Simulation summary

c-boron nitride, Mg_{B}-H_{i} pair, charge -1, spin 1/2, about C3v symmetry, nucleus: Mg with 1 H at 1.67 Å and 4 N at 1.80 to 1.85 Å, part of the defect, 1.67 Å from the atom with the most spin; HSE06 (remark: this charge is never the stable one; the isotropic part lacks core polarization); principal value of A(²⁵Mg) with the lowest magnitude: -0.49 MHz; ²⁵Mg HFC principal component A_ii (middle in magnitude): 4.23 MHz; largest-magnitude principal value of the ²⁵Mg hyperfine tensor: 4.23 MHz
magnesium oxide, Ge_{Mg} defect, charge +1, spin 1/2, about Oh symmetry, nucleus: Mg with 6 O at 2.07 to 2.15 Å, 4.24 Å from the atom with the most spin, mean of 6 alike; HSE06 (remark: this charge is never the stable one; the isotropic part lacks core polarization); principal value of A(²⁵Mg) with the lowest magnitude: -3.98 MHz; ²⁵Mg HFC principal component A_ii (middle in magnitude): -3.98 MHz; largest-magnitude principal value of the ²⁵Mg hyperfine tensor: -5.01 MHz